Simulation summary

- single Co adatom at a close-packed step of fcc Co(100): RPBE dNN(Co) at the step foot 2.35 Å, AIM atomic charge at the step's foot 0.02 e, absolute Hirshfeld spin moment at the foot of the step 2.05 μB